Compound	Symmetry	Functional	Result
Ca2LuNi7P3	I-4m2, No. 119	MACE-MPA-0 (machine-learned potential)	volume 14.9 Å³ per atom
La2RuGa10	I4/mmm, No. 139	MACE-MPA-0 (machine-learned potential)	lowest zone-center optical phonon frequency (negative if imaginary) 23.38 1/cm